Calculated properties

Q: What does HSE06+D3 give for (S4)(S6)(As4O6)2 (Cm)?
A: The calculated energy band gap is 1.47 eV.

Task: estimate the hybrid DFT (HSE06) result for Li3Hf2Zr2Ni4In3Pb (Cm).
Answer: calculated energy band gap 0.61 eV